Calculated properties

| Formula | Symmetry | System | Functional | Remark | Result |
|---|---|---|---|---|---|
| KAgAu | Pmma | - | r²SCAN+rVV10 | - | second-largest principal plasma energy ħω_p as a fraction of the largest 0.93; solar absorption efficiency of a flat surface 31 %; T_vis (daylight, 10 nm thick film) 80 %; localised surface plasmon Q factor (−ε1/ε2) for 633 nm light 5.37; 633 nm reflectivity 64 %; reflectance difference between polarizations at 633 nm 88 points |
| Au2Be3 | Cmcm | wavelength: 633, thickness: 10 | r²SCAN | - | second-largest principal plasma energy ħω_p as a fraction of the largest 0.92; 633 nm reflectivity 71 %; localised surface plasmon Q factor (−ε1/ε2) for 633 nm light 1.27; L* colour parameter 85; colour coordinate a* -1; b* (yellowness/blueness) 15 |
| Pd5B | P2_1/c | - | r²SCAN | - | second-largest principal plasma energy ħω_p as a fraction of the largest 0.98; solar absorption efficiency of a flat surface 35 %; T_vis (daylight, 10 nm thick film) 28 %; localised surface plasmon Q factor (−ε1/ε2) for 633 nm light 0.43; 633 nm reflectivity 62 %; reflectance difference between polarizations at 633 nm 2 points |
| cubic perovskite BaMoO3 | Pm-3m | - | r²SCAN | - | second-largest principal plasma energy ħω_p as a fraction of the largest 0.37; solar absorption efficiency of a flat surface 51 %; T_vis (daylight, 200 nm thick film) 1 %; localised surface plasmon Q factor (−ε1/ε2) for 555 nm light 1.16; 555 nm reflectivity 51 % |
| Zr5Al3C | P6_3/mcm | - | r²SCAN | - | second-largest principal plasma energy ħω_p as a fraction of the largest 0.39; solar absorption efficiency of a flat surface 44 %; T_vis (daylight, 10 nm thick film) 24 %; localised surface plasmon Q factor (−ε1/ε2) for 633 nm light 0.05; 633 nm reflectivity 54 %; reflectance difference between polarizations at 633 nm 6 points |
| PtTe2 | R-3m | - | r²SCAN | - | second-largest principal plasma energy ħω_p as a fraction of the largest 1; solar absorption efficiency of a flat surface 52 %; T_vis (daylight, 10 nm thick film) 21 %; localised surface plasmon Q factor (−ε1/ε2) for 633 nm light 0.00; 633 nm reflectivity 48 %; reflectance difference between polarizations at 633 nm 13 points |
| LiSc3O3 | Pm-3m | - | r²SCAN | - | second-largest principal plasma energy ħω_p as a fraction of the largest 1; solar absorption efficiency of a flat surface 63 %; T_vis (daylight, 200 nm thick film) 0.00 %; localised surface plasmon Q factor (−ε1/ε2) for 555 nm light 0.00; 555 nm reflectivity 33 %; reflectance difference between polarizations at 555 nm 0 points |
| ScInO | R-3m | - | r²SCAN | - | second-largest principal plasma energy ħω_p as a fraction of the largest 1; solar absorption efficiency of a flat surface 39 %; T_vis (daylight, 10 nm thick film) 27 %; localised surface plasmon Q factor (−ε1/ε2) for 633 nm light 0.14; 633 nm reflectivity 56 %; reflectance difference between polarizations at 633 nm 13 points |
| Hf2CI2 | P-3m1 | - | r²SCAN | - | second-largest principal plasma energy ħω_p as a fraction of the largest 1; solar absorption efficiency of a flat surface 62 %; T_vis (daylight, 200 nm thick film) 5 %; localised surface plasmon Q factor (−ε1/ε2) for 555 nm light 0.00; 555 nm reflectivity 22 %; reflectance difference between polarizations at 555 nm 12 points |
| Mn5Si3-type Y5Si3 | - | - | r²SCAN+rVV10 | - | second-largest principal plasma energy ħω_p as a fraction of the largest 0.98; solar absorption efficiency of a flat surface 52 %; T_vis (daylight, 10 nm thick film) 29 %; localised surface plasmon Q factor (−ε1/ε2) for 633 nm light 0.00; 633 nm reflectivity 48 %; reflectance difference between polarizations at 633 nm 2 points |
| Ti4ON4 | I4/m | - | r²SCAN | - | second-largest principal plasma energy ħω_p as a fraction of the largest 0.51; solar absorption efficiency of a flat surface 54 %; T_vis (daylight, 200 nm thick film) 2 %; localised surface plasmon Q factor (−ε1/ε2) for 555 nm light 0.00; 555 nm reflectivity 17 %; reflectance difference between polarizations at 555 nm 4 points |
| Ba2TaNbO6 | Fm-3m | - | r²SCAN | - | second-largest principal plasma energy ħω_p as a fraction of the largest 1; solar absorption efficiency of a flat surface 52 %; T_vis (daylight, 10 nm thick film) 90 %; localised surface plasmon Q factor (−ε1/ε2) for 633 nm light 0.51; 633 nm reflectivity 35 %; CIELAB a* − b* 15 |
| YRhSn | P-62m | - | r²SCAN | - | second-largest principal plasma energy ħω_p as a fraction of the largest 0.67; solar absorption efficiency of a flat surface 50 %; T_vis (daylight, 200 nm thick film) 0.00 %; localised surface plasmon Q factor (−ε1/ε2) for 555 nm light 0.00; 555 nm reflectivity 48 %; reflectance difference between polarizations at 555 nm 2 points |
| BaY4Ga2Te4 | P6_3/mmc | - | r²SCAN | - | second-largest principal plasma energy ħω_p as a fraction of the largest 1; solar absorption efficiency of a flat surface 56 %; T_vis (daylight, 10 nm thick film) 54 %; localised surface plasmon Q factor (−ε1/ε2) for 633 nm light 0.00; 633 nm reflectivity 32 %; reflectance difference between polarizations at 633 nm 9 points |
| ZnHf2S4 | P-4m2 | - | r²SCAN | - | second-largest principal plasma energy ħω_p as a fraction of the largest 1; solar absorption efficiency of a flat surface 63 %; T_vis (daylight, 10 nm thick film) 84 %; localised surface plasmon Q factor (−ε1/ε2) for 633 nm light 0.00; 633 nm reflectivity 14 %; reflectance difference between polarizations at 633 nm 2 points |
| MgZr3Ni8 | R3m | - | r²SCAN | - | second-largest principal plasma energy ħω_p as a fraction of the largest 1; solar absorption efficiency of a flat surface 35 %; T_vis (daylight, 10 nm thick film) 20 %; localised surface plasmon Q factor (−ε1/ε2) for 633 nm light 0.31; 633 nm reflectivity 64 %; reflectance difference between polarizations at 633 nm 1 points |
| YScTe2 | R-3m | - | r²SCAN | - | second-largest principal plasma energy ħω_p as a fraction of the largest 0.99; solar absorption efficiency of a flat surface 47 %; T_vis (daylight, 10 nm thick film) 80 %; localised surface plasmon Q factor (−ε1/ε2) for 633 nm light 0.59; 633 nm reflectivity 41 %; reflectance difference between polarizations at 633 nm 7 points |
| LaCu2Sn2 | P4/nmm | - | r²SCAN | - | second-largest principal plasma energy ħω_p as a fraction of the largest 1; solar absorption efficiency of a flat surface 42 %; T_vis (daylight, 200 nm thick film) 0.00 %; localised surface plasmon Q factor (−ε1/ε2) for 555 nm light 0.02; 555 nm reflectivity 52 %; reflectance difference between polarizations at 555 nm 7 points |
| ErSiS | P3m1 | - | r²SCAN | - | second-largest principal plasma energy ħω_p as a fraction of the largest 1; solar absorption efficiency of a flat surface 45 %; T_vis (daylight, 10 nm thick film) 70 %; localised surface plasmon Q factor (−ε1/ε2) for 633 nm light 0.91; 633 nm reflectivity 51 %; reflectance difference between polarizations at 633 nm 23 points |
| Ba3Hg5 | P6_3/mcm | - | r²SCAN | - | second-largest principal plasma energy ħω_p as a fraction of the largest 0.68; solar absorption efficiency of a flat surface 36 %; T_vis (daylight, 10 nm thick film) 48 %; localised surface plasmon Q factor (−ε1/ε2) for 555 nm light 0.99; 555 nm reflectivity 60 %; reflectance difference between polarizations at 555 nm 15 points |
| Y15Bi4Mg5AsSe15 | R-3m | - | r²SCAN+rVV10 | - | second-largest principal plasma energy ħω_p as a fraction of the largest 1; solar absorption efficiency of a flat surface 58 %; T_vis (daylight, 200 nm thick film) 6 %; localised surface plasmon Q factor (−ε1/ε2) for 555 nm light 0.00; 555 nm reflectivity 12 %; reflectance difference between polarizations at 555 nm 1 points |
| Al | P6_3/mmc | - | r²SCAN | - | second-largest principal plasma energy ħω_p as a fraction of the largest 0.92; solar absorption efficiency of a flat surface 9 %; T_vis (daylight, 10 nm thick film) 8 %; localised surface plasmon Q factor (−ε1/ε2) for 633 nm light 2.51; 633 nm reflectivity 91 %; reflectance difference between polarizations at 633 nm 1 points |
| CdIn | Cmcm | - | r²SCAN | - | second-largest principal plasma energy ħω_p as a fraction of the largest 0.86; solar absorption efficiency of a flat surface 14 %; T_vis (daylight, 10 nm thick film) 14 %; localised surface plasmon Q factor (−ε1/ε2) for 633 nm light 1.44; 633 nm reflectivity 83 %; reflectance difference between polarizations at 633 nm 3 points |
| CaGaN | P4/nmm | - | r²SCAN | - | second-largest principal plasma energy ħω_p as a fraction of the largest 1; solar absorption efficiency of a flat surface 53 %; T_vis (daylight, 10 nm thick film) 61 %; localised surface plasmon Q factor (−ε1/ε2) for 633 nm light 0.00; 633 nm reflectivity 49 %; reflectance difference between polarizations at 633 nm 23 points |
| KW2N4 | Pmm2 | - | r²SCAN | - | second-largest principal plasma energy ħω_p as a fraction of the largest 0.65; solar absorption efficiency of a flat surface 72 %; T_vis (daylight, 200 nm thick film) 3 %; localised surface plasmon Q factor (−ε1/ε2) for 555 nm light 0.00; 555 nm reflectivity 20 %; reflectance difference between polarizations at 555 nm 15 points |
| NaCaSi4 | R-3m | - | r²SCAN | - | second-largest principal plasma energy ħω_p as a fraction of the largest 1; solar absorption efficiency of a flat surface 64 %; T_vis (daylight, 10 nm thick film) 48 %; localised surface plasmon Q factor (−ε1/ε2) for 250 nm light 0.19; 250 nm reflectivity 52 %; reflectance difference between polarizations at 250 nm 16 points |
| Li2MgGa | R-3m | - | r²SCAN | - | second-largest principal plasma energy ħω_p as a fraction of the largest 0.99; solar absorption efficiency of a flat surface 38 %; T_vis (daylight, 10 nm thick film) 26 %; localised surface plasmon Q factor (−ε1/ε2) for 633 nm light 0.09; 633 nm reflectivity 46 %; reflectance difference between polarizations at 633 nm 31 points |
| Pr2RuZn4 | P4/nmm | - | r²SCAN | - | second-largest principal plasma energy ħω_p as a fraction of the largest 0.97; solar absorption efficiency of a flat surface 44 %; T_vis (daylight, 10 nm thick film) 17 %; localised surface plasmon Q factor (−ε1/ε2) for 633 nm light 0.00; 633 nm reflectivity 58 %; reflectance difference between polarizations at 633 nm 1 points |
| Mg2Al3Si5 | P4/mmm | - | r²SCAN | - | second-largest principal plasma energy ħω_p as a fraction of the largest 1; solar absorption efficiency of a flat surface 16 %; T_vis (daylight, 10 nm thick film) 13 %; localised surface plasmon Q factor (−ε1/ε2) for 250 nm light 4.46; 250 nm reflectivity 89 %; reflectance difference between polarizations at 250 nm 4 points |
| Ge2NbN4 | P6_3/mmc | - | r²SCAN | only rough, in a semimetal | second-largest principal plasma energy ħω_p as a fraction of the largest 1 |
| Pb2Bi7Se | R3m | - | r²SCAN+rVV10 | - | second-largest principal plasma energy ħω_p as a fraction of the largest 1; solar absorption efficiency of a flat surface 29 %; T_vis (daylight, 10 nm thick film) 14 %; localised surface plasmon Q factor (−ε1/ε2) for 633 nm light 0.53; 633 nm reflectivity 74 %; reflectance difference between polarizations at 633 nm 1 points |
| MgScTi6N8 | Fm-3m | - | r²SCAN | - | second-largest principal plasma energy ħω_p as a fraction of the largest 1; solar absorption efficiency of a flat surface 40 %; T_vis (daylight, 10 nm thick film) 72 %; localised surface plasmon Q factor (−ε1/ε2) for 633 nm light 0.46; 633 nm reflectivity 34 %; reflectance difference between polarizations at 633 nm 0 points |